| formula | symmetry | theory | result |
|---|---|---|---|
| LaHfCo6B4 | Pmmm | r²SCAN | formation energy -0.4 eV/atom |
| Ba2Zn3Sn5 | Ibam | r²SCAN | electrons per atom (filled shells, Ba 5p) 6.0; band centre from the Fermi level (filled shells, Ba 5p) -14.29 eV; electrons per atom (filled shells, Zn 3d) 10; band centre from the Fermi level (filled shells, Zn 3d) -7.73 eV; electrons per atom (filled shells, Sn 5s) 1.7; band centre from the Fermi level (filled shells, Sn 5s) -7.39 eV |